First-principles data

Crystal  Space group  Case  Method  Calculated E_gap at the surface [eV]
Ti(CO3)2  P21/c  (011) surface, ending in O (out of CO) over C (out of CO) and O  DFT (r2SCAN)  1.20
LiNbO3-type magnesium titanate  -  (112̄0) surface, terminated by O over O and O  DFT (r2SCAN)  3.54
MgCdZn₂Se₄  I4̄2m  (001) surface, terminated by a half layer of Zn over 2 Se  r²SCAN+rVV10  1.91
Tl4S3  P21/c  (100) surface, ending in S over 2 Tl  r²SCAN+rVV10  1.01
matteuccite (NaHSO₄·H₂O)  -  (010) surface, terminated by HO over H  DFT (r2SCAN)  5.86
BaMgMnF₇  P2₁/c  (010) surface, terminated by 2 F over BaF  r²SCAN+U  1.82
KC₆O₃NH₂Cl₂  P1̄  (001) surface, terminated by Cl over H  r²SCAN+rVV10  1.50
κ-aluminum fluoride  -  (310) surface, terminated by AlF₃ over 2 F  DFT (r2SCAN)  0.18
rhombohedral barium bismuthate  R3̄  (112̄0) surface, terminated by O over O and O  DFT (r2SCAN)  0.36
Na2VO(P2O7)  P21/c  (010) surface, ending in Na over O and O  r²SCAN+U  2.35
m-hafnium oxide  -  (111̄) surface, terminated by O over O and O  DFT (r2SCAN)  4.20
Ba₂ZrF₈  Pnma  (100) surface, terminated by Ba over 2 F  DFT (r2SCAN)  6.70
RbW₃Cl₉  P3̄  (0001) surface, terminated by Rb over 6 Cl  r²SCAN+U  2.12
orthorhombic tungsten trioxide  Pbcn  (010) surface, terminated by O over WO  DFT (r2SCAN)  1.41
Nb3Se5Cl7  P21/m  (001) surface, ending in Se over Nb, 2 Cl, 2 Cl and Cl  r²SCAN+rVV10  1.25
AgCd₂AlTe₄  I4̄2m  (101) surface, terminated by a half layer of Ag over Te  r²SCAN+rVV10  1.41